DFT results

Ti3AuN2 in P63/mmc / r2SCAN / density of states within about 0.4 eV of the Fermi energy 0.550 states/eV per atom
Ga$_{6}$N$_{3}$PAs$_{2}$ in No. 157 / PBEsol / density of states within about 0.4 eV of the Fermi energy 0.115 states/eV per atom / Hill shear modulus 47.94 GPa / Young's modulus (Voigt–Reuss–Hill average) 124.3 GPa / elastic stiffness c11 157.0 GPa / elastic stiffness c12 75.71 GPa / elastic stiffness c13 57.90 GPa
ScTiAg$_{4}$ in No. 123 / HSE06 / density of states within about 0.4 eV of the Fermi energy 0.299 states/eV per atom / degree of spin polarisation around E$_{F}$ 4.68 % / largest local magnetic moment (spin contribution) 0.919 μ_B
Ca$_{2}$Pt$_{2}$Cd in No. 12 / PBEsol / density of states within about 0.4 eV of the Fermi energy 0.411 states/eV per atom
CrP$_{4}$ (chromium tetraphosphide) in No. 71 / PBEsol+SOC / density of states within about 0.4 eV of the Fermi energy 0.509 states/eV per atom / largest local magnetic moment (spin contribution) 1.639 μ_B / magnitude of the largest atomic orbital magnetic moment 0.009 μ_B
CuWSe$_{4}$ in No. 13 / HISS / density of states within about 0.4 eV of the Fermi energy 0.303 states/eV per atom
W$_{2}$Sn$_{2}$SSe$_{7}$ in No. 156 / r2SCAN+rVV10 / density of states within about 0.4 eV of the Fermi energy 0.165 states/eV per atom
Cr2AlB2 in Cmmm / HSE06 / density of states within about 0.4 eV of the Fermi energy 0.404 states/eV per atom / highest Gamma-point phonon wavenumber of the calculated cell 890.9 cm^-1
Mn$_{2}$B (dimanganese boride) in No. 140 / LDA / density of states within about 0.4 eV of the Fermi energy 0.923 states/eV per atom
Cu3Zr2TiN6 in C2/m / LDA / density of states within about 0.4 eV of the Fermi energy 0.653 states/eV per atom
Sc6BiAs2Se3 in C2/m / PBEsol / density of states within about 0.4 eV of the Fermi energy 0.440 states/eV per atom / Hill shear modulus 51.07 GPa / Young's modulus (Voigt–Reuss–Hill average) 127.8 GPa / ν (Hill average) 0.252 / longitudinal acoustic velocity (polycrystalline average) 5.167 km/s / transverse acoustic velocity v$_{T}$ in polycrystalline form 2.976 km/s
Y$_{2}$Ag$_{2}$Sn in No. 10 / optB86b-vdW / density of states within about 0.4 eV of the Fermi energy 0.695 states/eV per atom
Hf6TeSe3 in Amm2 / HSE12s / density of states within about 0.4 eV of the Fermi energy 0.290 states/eV per atom
monoclinic Pt2SSeTe2 in No. 8 / r2SCAN+rVV10 / density of states within about 0.4 eV of the Fermi energy 0.291 states/eV per atom
SnGe$_{2}$ in No. 12 / PBEsol / density of states within about 0.4 eV of the Fermi energy 0.114 states/eV per atom
CrFe2ScN in P4/mmm / PBEsol (remark: doubtful: the cell isn't fully relaxed) / density of states within about 0.4 eV of the Fermi energy 0.937 states/eV per atom / degree of spin polarisation around E$_{F}$ -10.79 % / Hill shear modulus 115.2 GPa / Young's modulus (Voigt–Reuss–Hill average) 290.3 GPa / highest Gamma-point phonon wavenumber of the calculated cell 669.0 cm^-1 / largest local magnetic moment (spin contribution) 1.050 μ_B
HfNbNi in No. 129 / PBEsol / density of states within about 0.4 eV of the Fermi energy 0.849 states/eV per atom
SnGe in P-6m2 / LDA / density of states within about 0.4 eV of the Fermi energy 0.072 states/eV per atom
Ca3Sn2Cu2As4 in P-3m1 / PBEsol / density of states within about 0.4 eV of the Fermi energy 0.158 states/eV per atom / Hill shear modulus 30.50 GPa / Young's modulus (Voigt–Reuss–Hill average) 76.34 GPa / elastic stiffness c11 121.2 GPa / elastic stiffness c12 41.20 GPa / elastic stiffness c13 23.23 GPa
Ta$_{3}$P$_{5}$ in No. 63 / PBEsol (remark: doubtful: this method may have relaxed the cell to another structure than the given one) / density of states within about 0.4 eV of the Fermi energy 0.427 states/eV per atom
Ni$_{5}$PtB$_{6}$ in No. 8 / PBEsol / density of states within about 0.4 eV of the Fermi energy 0.311 states/eV per atom
NbVF$_{6}$ in No. 139 / PBEsol / density of states within about 0.4 eV of the Fermi energy 0.521 states/eV per atom / largest local magnetic moment (spin contribution) 1.983 μ_B
Sc$_{2}$Ru$_{3}$Ir in No. 166 / PBEsol+SOC / density of states within about 0.4 eV of the Fermi energy 0.996 states/eV per atom
Ta2Nb4MoW5 in I4/mmm / r2SCAN / density of states within about 0.4 eV of the Fermi energy 0.723 states/eV per atom / highest Gamma-point phonon wavenumber of the calculated cell 246.5 cm^-1 / enthalpy of mixing ΔH$_{mix}$ from the P4/mmm end members TaNb$_{2}$Mo$_{3}$ and TaNb$_{2}$W$_{3}$ -0.258 meV/atom